Calculated properties

gas-phase dissociative ionization e⁻ + InMe(iPr) → InMe⁺ + iPr + 2 e⁻ by PBE0-D3(BJ)//ωB97X-D3(BJ) (remark: not checked against measurements) => thermochemical threshold at 0 K 7.98 eV
gas-phase dissociative ionization e⁻ + GaMe(PH3) → Ga(PH3)⁺ + CH3 + 2 e⁻ by r2SCAN-D4//ωB97X-D3(BJ) (remark: not checked against measurements) => thermochemical threshold at 0 K 7.84 eV